the surface reaction H2O2(ads) → 2 OH(ads) on Rh(111) with 1.9 EtCp per nm² coadsorbed (in-plane cell area 1.57 nm²) was studied in rev-vdW-DF2 (remark: this method missed its lab check on clean surfaces' barriers; the top lies below the separated reactants or products), where its Ea from the adsorbed reactant equals -0.02 eV and its reverse activation barrier from the separately adsorbed products equals 2.82 eV.

Within rev-vdW-DF2, SiHCl3* → SiHCl2* + Cl* on Si-terminated tetragonal WSi2(112) with 14.5 preadsorbed Si atoms/nm² (in-plane cell area 1.24 nm²) (remark: this method missed its lab check on clean surfaces' barriers; an adsorbed state may be short-lived; the search may have missed a lower arrangement of the layer; the saddle is mainly another motion than the bond's breaking) is found to have an Ea from the adsorbed reactant of 0.38 eV.

the dissociation of adsorbed CH3NH into adsorbed CH2NH and H on Mo/Si-terminated tetragonal MoSi2(110) was studied in RPBE//rev-vdW-DF2, where its Ea from the adsorbed reactant equals 1.09 eV.

Within rev-vdW-DF2, the reaction RhCl(CO)2* → RhCl(CO)* + CO* on Si-terminated MnP-type RhSi(011) (axes b < a < c) precovered with 12.6 H per nm² (in-plane cell area 1.58 nm²) (remark: this method missed its lab check on clean surfaces' barriers; the layer rearranges into a higher form than its reference, and a lower one may exist; it may split as it lands; the barrier may be too high, as the path starts above the reactants' lowest state; the saddle has no imaginary mode on a rigid slab) is found to have an Ea from the adsorbed reactant of 1.35 eV.